Calculated properties

Compound	Symmetry	Theory	zz component of the Eu electric-field-gradient tensor in its principal axis system [×10²¹ V/m²]	Electric field gradient asymmetry η at the europium nucleus	Magnitude of the Eu quadrupole coupling constant [MHz]	Eu NQR frequency ν_NQR (highest line) [MHz]	zz component of the Mn electric-field-gradient tensor in its principal axis system [×10²¹ V/m²]	Electric field gradient asymmetry η at the manganese nucleus
EuMn4Al8	#139	r2SCAN	6.46	0.00	141	42.3	-6.10	0.14